First-principles data

When hydrogen interstitial (H_i) in amorphous In-Sn oxide with In:Sn = 9:1 (mean over sites) is calculated with HSE06 (remark: a learned potential made the glass; probably too shallow; leaves out levels buried in the valence band, so may be too shallow), the filled Kohn-Sham level of H relative to the conduction band minimum, charge -1 is -1.44 eV. We ran HSE06 (relaxed in HSE06) on interstitial H in amorphous In-Si-Zn oxide (In:Si:Zn = 3:1:2) (mean over sites) (remark: a learned potential made the glass; probably too shallow; leaves out levels buried in the valence band, so may be too shallow) and found that its filled Kohn-Sham level of H relative to the conduction band minimum, charge -1 is -2.13 eV.